α-cristobalite SiO2(101) with 4.9 single silanols per nm², loss peak (mostly the antisymmetric C-H stretch of CH3 bonded to Si) in the infrared difference spectrum (after less before, reacting groups only, field normal to the surface, 20 cm-1 line width) of the step O-SiMe3* + GaMe3 → O-GaMe2* + SiMe4 (earlier: SiMe3(NMe2) binds at O-H and loses NMe2 as HNMe2), 1.6 nm² cell | r2SCAN+rVV10 (remark: not checked against measurements; the product may have lower forms) | magnitude of the negative IR difference peak per cell, as the intensity of one line of equal height 13 km/mol
amorphous TiSi2O6 network, one N2 molecule, at one cell's bottleneck, in a ring of 2 Ti, 4 Si and 6 O atoms, centred 2.24 Å from the nearest atom of the undisturbed glass, closest contact N to O 2.55 Å | PBE0-D3(BJ) on r2SCAN+rVV10 geometries (remark: not checked against measurements; a learned potential made the glass; bonds of the glass change) | permeation activation energy EP (maximum along the most favorable pathway through the glass, measured from the free gas) 1.17 eV | Ea for diffusion (highest transition state on the easiest route through the glass vs. the most stable site) 1.46 eV
amorphous mixed oxide of indium, gallium and zinc in the atomic proportions 4:1:1, O atom (bonded to 3 In and 1 Zn; 2.56 Å from the defect) at an O vacancy with one H 4.1 Å away (charge -1; as H on metal; the missing O was bonded to 3 In and 1 Ga; the metals nearest to the vacant site are In at 1.6 Å, In at 1.7 Å, In at 2.5 Å, In at 3.3 Å and In at 3.4 Å) | DFT (r2SCAN) (remark: not checked against measurements; a learned potential made the glass; it may ionize in a larger cell; metals trap two of the electrons, and in HSE06 such forms are almost never as stable as charge +1; without the cell's charged background, about 0.2 eV higher per unit of positive charge; with the core hole its sign may differ) | O 1s XPS binding energy shift (initial-state approximation) referenced to the mean of all O sites in the defect-free film -0.69 eV | O 1s binding energy shift without final-state effects, relative to the same atom in the absence of the defect -0.59 eV
Te-doped AlAs (F-43m, 3.4×10²⁰ cm⁻³, 1.56% of As sites substituted), periodic dopant array, charge state q = 0, cell fixed to the undoped r2SCAN lattice, local symmetry -43m | DFT (r2SCAN) (remark: not checked against measurements) | average bond length around Te 2.688 Å | displacement of the Te atom from its ideal lattice site 0.00 Å | mean bond distance between the atom to be replaced and its first neighbours in the perfect host crystal 2.459 Å
interstitial hydrogen in amorphous indium gallium oxide (In:Ga = 2:1), average of all samples | HSE06 + transition-state theory with r2SCAN prefactors (remark: a learned potential made the glass; the activation energy is too high, to judge by measurements) | log10 of the defect diffusion coefficient in cm²/s at 100 °C, with the Fermi level at the CBM and trapping at charge -1 -18.5
the gas-phase reaction WF6 + Si(NH2)(OSiH3)3 → W(NH2)F5 + SiF(OSiH3)3, second reactant: a molecular model of an amino group on oxide; surface modeled: silicon oxynitride | r2SCAN-D4 on a saddle from the learned potential OrbMol-v2 (remark: not checked against measurements; DFT didn't confirm this saddle) | saddle-point electronic energy relative to the reactant asymptote on the singlet PES (step 2 of 2) 22.7 kJ mol⁻¹
hydroxylated m-HfO2(-111) with 2.3 terminal and 2.3 bridging OH groups per nm², band of the O-H stretch of hydrogen-bonded OH bonded to two Hf (2 modes per cell) at the reacting site before the step O-H* + ZrCl4 → O-ZrCl3* + HCl, computational cell 1.3 nm² in area | rev-vdW-DF2 (remark: such values missed their lab check in r2SCAN+rVV10) | intensity-weighted harmonic frequency ΣI_iω_i/ΣI_i 2947 1/cm
amorphous GeSe2 network, reaction Ge-Se + H2O → Ge-OH + H-Se of one molecule with one Ge-Se bond, single typical site: bond length 2.36 Å, Ge under attack with 4 Se neighbors, departing Se with 2 Ge neighbors and a bond angle of 95° | rev-vdW-DF2 on r2SCAN+rVV10 geometries (remark: barely checked against measurements; a learned potential made the glass; probably about 0.2 eV too low, to judge by coupled cluster on molecules; a higher saddle may lie on the way) | E(TS) − E(free molecule) − E(empty glass) 0.70 eV | activation energy relative to the molecule's lowest-energy state next to the bond 1.09 eV
cubic TiN in Fm-3m, no. 225, open step edge running parallel to [11-2] on N-terminated (111) terraces, unreconstructed single-layer step, (7 11 9) vicinal, 13.4 Å terraces, second-lowest-energy PBEsol edge termination at midway chemical potentials, least-coordinated atom N with 2 neighbours, stoichiometric | DFT (PBEsol) | number of extra broken bonds per step period relative to the terraces (2.53 Å cutoff) 2 | translational period parallel to the ledge 5.16 Å | ledge height 2.43 Å
TiB2 in P6/mmm, Be on Ti's site | DFT (r2SCAN) (remark: not checked against measurements; may not be converged with the cell's size) | Be impurity formation energy, referenced to bulk Be and bulk Ti 4.40 eV
4H-SiC(0001) with one OH on every top-layer Si atom, ordered monolayer of the silanetriol C12H12O3Si (O-H* + R-Si(OH)3 → O-Si(OH)2R* + H2O, R = biphenyl-4-yl), molecular coverage 3.49 nm⁻², 2 per periodic cell | r2SCAN+rVV10 on rev-vdW-DF2 geometries (remark: not checked against measurements; on the hexagonally stacked one of this polytype's two terraces; the silanes aren't cross-linked) | energy of reaction per attached molecule starting from the unfunctionalised substrate and the gas (negative if downhill) -1.03 eV
Zn4 cluster on Co(0001), minimum-energy surface-parallel geometry | RPBE | r_min(Zn-Zn) within the cluster 2.69 Å | nearest-neighbor distance to a surface Co atom 2.47 Å | overall charge state of the cluster from Bader charge analysis 0.39 e | total Hirshfeld spin moment of the cluster 0.0 μB | adhesion energy relative to the free cluster frozen in its supported geometry (positive = bound) 3.98 eV
reaction Al(CH3CH(CH2)CH3)2* + Ti(N(CH3)2)2Cl2* → Al(CH3CH(CH2)CH3)2Cl* + Ti(N(CH3)2)2Cl* on Al-terminated Al3Ti(110) | harmonic transition-state theory on rev-vdW-DF2 (remark: this method missed its lab check on barriers; close to its periodic image, so may depend on the cell's size; only an estimate, as no saddle converged) | 200 °C forward rate constant per site at unit coverages, log10(k/s⁻¹) 5.2 | 300 °C forward rate constant per site at unit coverages, log10(k/s⁻¹) 6.6 | 400 °C forward rate constant per site at unit coverages, log10(k/s⁻¹) 7.5 | log10 of the reverse rate constant in s⁻¹ at 300 °C, per site at unit coverages 6.0
parallel bilayer of GaSe-type AlSe on GaSe with its upper layer shifted 5/12 of the cell's long diagonal from AbbA AbbA stacking, sites lettered from the bottom, anions in capitals, strained to a common lattice, AbbA BccB is at 1/3 | r2SCAN+rVV10 (remark: not checked against measurements) | ΔE vs. AbbA BccB stacking 7.22 meV per unit cell | interlayer gap Δz between the interfacial atomic planes 3.403 Å | electrostatic potential difference (vacuum above minus vacuum below) 26.5 mV
diamond (C), Be-Be pair (BeC–BeC), energetically preferred configuration in each charge state | DFT (r2SCAN) | relaxation volume in charge state -2 with the Fermi level at the valence band maximum 7.7 Å^3 | relaxation volume in charge state -2 with the Fermi level at the conduction band minimum 6.0 Å^3 | change in formation energy per unit tensile biaxial strain in the (001) plane for charge state -2 with the Fermi level at the valence band maximum -385 meV/% | strain derivative of the defect formation energy for uniaxial stress along [110] (tensile strain positive), charge state -2, EF at the VBM, minimum over defect orientations -273 meV/% | formation energy change per unit tensile strain under [110] uniaxial stress, highest value over orientations, q = -2, EF at the valence band maximum -107 meV/%
TS of the protolysis In(CH3)3(g) + CH3CH(CH3)OH(g) → In(CH3CH(CH3)O)(CH3)2(g) + CH4(g), reaction path with 2S+1 = 1 | ωB97X-D3(BJ) | modulus of the imaginary frequency ω‡ 1351 1/cm | net Hirshfeld charge on the first reactant moiety 0.09 e
5-fold site of α-AlF3(01-12), ligand transfer F* + SiCl(CH3)3 → Cl* + SiF(CH3)3, which hands Cl to a top Al atom (originally bonded to 5 F), periodic surface cell, 1.92 nm² in area | r2SCAN+rVV10 (remark: the ligand ends on another atom) | zero-point vibrational energy correction to the overall reaction energy, separated reactants to separated products 0.00 eV
crystalline Fe(hfac)2, ordered model of a disordered molecular solid, C2/c symmetry, primitive-cell Z = 4 | rev-vdW-DF2 | average Fe-O bond distance 1.945 Å | shortest intermolecular oxygen–oxygen contact distance 2.81 Å | shortest intermolecular d(F···H) 2.54 Å | shortest intermolecular fluorine–fluorine contact distance 2.81 Å | shortest intermolecular iron–iron contact distance 2.88 Å
amorphous In-Ga oxide (In:Ga = 3:1), O atom (bonded to 3 In and 1 Ga at 2.06 to 2.22 Å), defect-free, quenched sample 6 | DFT (r2SCAN) (remark: such values missed their lab check; a learned potential made the glass) | C_Q(¹⁷O) 1.80 MHz | electric-field-gradient (EFG) asymmetry η 0.49
gaseous Rh(CH2CHCHCH2)(CH3CH2O) | ωB97X-D3(BJ) | electric dipole moment 2.28 D
Ge, substitutional Pt (PtGe), at the measured lattice, charge -1, spin 1/2, about Cs symmetry, nucleus: Ge with 4 Ge at 2.45 Å, 6.2 Å from the atom with the most spin, mean of 2 alike | hybrid DFT (HSE06) (remark: sensitive to the k-mesh; rough, as it's sensitive to the k-mesh; the isotropic part lacks core polarization) | a_iso(⁷³Ge) -12.5 MHz | b(⁷³Ge) (hyperfine tensor with A∥ = a + 2b) -2.06 MHz
InGaZnO4 (R3m) with Ge on 11.1% of the Zn sites (1.4×10²¹ cm⁻³), crystal with Ga and Zn in separate layers, periodic array of neutral dopants, at the undoped r2SCAN lattice, site symmetry m, no spin-orbit coupling | DFT (r2SCAN) (remark: the same calculation in HSE06 missed its lab check) | rigid-band blue shift of the absorption edge of the undoped host at the same electron density 1.882 eV | electron optical mass (pristine host, rigid-band model, same carrier concentration) 0.639 m_0 | unscreened plasma frequency ħω_p (rigid-band model of the undoped host, same electron density) 2.42 eV
InAl7N8 in Cm, Au on In's site, an ordered alloy | DFT (r2SCAN) | Q_Bader(Au), q = +2 0.76 e | Q_Bader(Au), q = +1 0.63 e | Q_Bader(Au), q = 0 0.47 e | Q_Bader(Au), q = -1 0.25 e | Q_Bader(Au), q = -2 -0.03 e
H2O* + F* → HF* + OH* on Ir(100) | rev-vdW-DF2 (remark: not checked against measurements) | ΔE_rxn (species adsorbed separately) 0.02 eV